low-density a-InGaZnO4 model with ρ = 5.24 g·cm⁻³, Ga atom (bonded to 4 O; 3.63 Å from the defect) at an O vacancy holding one H (charge +1; as H on metal; the missing O was bonded to 2 In, 1 Ga and 1 Zn; nearest metals Ga at 1.8 Å, Zn at 2.0 Å, In at 2.5 Å, In at 3.1 Å and In at 3.7 Å)
functional: r2SCAN meta-GGA
remark: such values missed their lab check; a learned potential made the glass; the sign means little, as η is near 1
quadrupole coupling C_Q of ⁷¹Ga: -14.0 MHz
field-gradient asymmetry η: 0.99